WC run on Cd3STe2 (P3m1), (11-20) surface, 6.6 Å film finished: VBM depth below vacuum = 5.39 eV
DFT (PBEsol) run on MgHg2ZnS4 (R3m), (11-20) surface, 4.0 Å film finished: VBM depth below vacuum = 5.93 eV
hybrid DFT (HSE06) run on orthorhombic Rb2PdCl3I (Amm2), (110) slab, film thickness 4.1 Å finished: VBM depth below vacuum = 6.45 eV
DFT (PBEsol) run on tetragonal Tl2PtCl4Br2 (I4/mmm), (101) slab, film thickness 5.7 Å finished: VBM depth below vacuum = 6.49 eV
DFT (LDA) run on In4PAs3 (Cm), (010) surface, 10.7 Å film finished: VBM depth below vacuum = 5.05 eV
DFT (LDA) run on rhombohedral As2Te3, ultrathin sheet, 3-layer slab finished: VBM depth below vacuum = 4.85 eV
DFT (LDA) run on trigonal Na2H6PtO6 (P-3), ultrathin sheet, 2-layer slab finished: VBM depth below vacuum = 4.86 eV
vdW-DF3-opt2 run on Bi2Ti2O7 (C2/m), (110) surface, 11.2 Å film finished: VBM depth below vacuum = 6.37 eV
WC run on orthorhombic Cu2SiSeTe2 (Cmc21), (100) slab, film thickness 12.2 Å finished: VBM depth below vacuum = 4.46 eV
r2SCAN+SOC run on tetragonal Ba2Se3 (I41md), (110) slab, film thickness 12.8 Å finished: VBM depth below vacuum = 4.81 eV
hybrid DFT (HSE06) run on monoclinic Tl2Cu2HfS4 (C2/m), (010) slab, film thickness 5.6 Å finished: VBM depth below vacuum = 5.10 eV
HISS run on monoclinic Ge6SiC (Cm), (010) slab, film thickness 7.5 Å finished: VBM depth below vacuum = 5.11 eV
DFT (LDA) run on MoTe2 (P-6m2), sheet, 2 layers finished: VBM depth below vacuum = 5.08 eV [experiment: MoTe2 (P63/mmc): ionisation energy 4.9 eV ((0001) face, photoemission)]
DFT (LDA) run on trigonal SrBeAsH (P3m1), (11-20) slab, film thickness 9.9 Å finished: VBM depth below vacuum = 4.28 eV
DFT (PBEsol) run on Y2O3, slab cut parallel to the (001) plane, t ≈ 13 Å, outermost Y atoms replaced with Gd finished: VBM depth below vacuum = 3.87 eV
r2SCAN+rVV10 run on orthorhombic Rb2MgHF3 (Immm), (100) slab, film thickness 10.1 Å finished: VBM depth below vacuum = 4.81 eV
DFT (r2SCAN) run on monoclinic La3NPSb (P21/m), (001) slab, film thickness 9.2 Å finished: VBM depth below vacuum = 2.89 eV
MS-PBEl run on aragonite (CaCO3), (001) slab, film thickness 11.9 Å finished: VBM depth below vacuum = 5.02 eV
DFT (r2SCAN) run on orthorhombic SrCrMn2F8 (Cmmm), (010) slab, film thickness 11.1 Å (remark: not the ground state) finished: VBM depth below vacuum = 3.84 eV
sX-LDA run on Li2O (P42/mnm), (100) surface, 10.7 Å film finished: VBM depth below vacuum = 4.38 eV
TPSS run on Sn2S3, neutral V_{S} center (4-fold site) in a sheet, calculated in a cell of 30 atoms finished: VBM depth below vacuum = 5.28 eV
hybrid DFT (HSE06) run on TmVO4 (I41/amd), (100) surface, 3.5 Å film finished: VBM depth below vacuum = 8.12 eV
DFT (r2SCAN) run on KScSe2, slab cut parallel to the (11-20) plane, roughly 14 angstroms thick, using the ordered phase's crystallographic axes, outermost potassium atoms replaced by silver finished: VBM depth below vacuum = 5.61 eV
r2SCAN+rVV10 run on monoclinic Ga2V2O7 (C2/m), (110) slab, film thickness 9.7 Å finished: VBM depth below vacuum = 4.74 eV
r2SCAN+rVV10 run on monoclinic Si (C2/m), (001) slab, 12.5 Å thick hydrogen-passivated film finished: VBM depth below vacuum = 4.59 eV
hybrid DFT (HSE06) run on orthorhombic CdZnS2 (Pna21), (100) slab, film thickness 10.2 Å finished: VBM depth below vacuum = 6.59 eV
BEEF-vdW run on tetragonal TiPtO4 (I41md), (110) slab, film thickness 13.8 Å finished: VBM depth below vacuum = 7.22 eV
DFT (r2SCAN) run on cubic LaOH (F-43m), (110) slab, film thickness 7.9 Å finished: VBM depth below vacuum = 4.59 eV
HSE06+D3(BJ) run on monoclinic MoReS4 (Pm), ultrathin sheet, 1-layer finished: VBM depth below vacuum = 5.21 eV
HSE12s run on Cs2PtH4 (P42/mnm), (100) surface, 12.2 Å film finished: VBM depth below vacuum = 4.94 eV
HSE03 run on triclinic PdSe6I2 (P-1), ultrathin sheet, 4-layer slab finished: VBM depth below vacuum = 6.06 eV
rev-vdW-DF2 run on monoclinic BaN6 (P21/m), (010) slab, film thickness 10.8 Å finished: VBM depth below vacuum = 5.42 eV